First-principles data

clean Si(001)-2×1, strained by +1.5% in its plane, neutral P atom on Si's site, 2.44 nm² cell by r2SCAN+rVV10 (remark: the reference's carrier lies at the surface, so it depends on that one's depth) => Hirshfeld charge of the P atom (in the top atomic layer) -0.10 e, Hirshfeld charge of the P atom (in the second atomic layer) -0.02 e, Hirshfeld charge of the P atom (in the third atomic layer (between the dimer rows)) 0.01 e, Hirshfeld charge of the P atom (in the third atomic layer (under a dimer row)) -0.01 e, Hirshfeld charge of the P atom (in the fourth atomic layer (between the dimer rows)) 0.01 e, Hirshfeld charge of the P atom (in the fourth atomic layer (under a dimer row)) -0.02 e
surface reaction MoO(OH)Cl2* + H* → MoOCl2* + H2O* on an Mo/Si-terminated tetragonal MoSi2(110) slab by RPBE//rev-vdW-DF2 (remark: this method puts whole depositions too far uphill) => reaction energy relative to isolated adsorbed species, without coadsorbate interactions 0.39 eV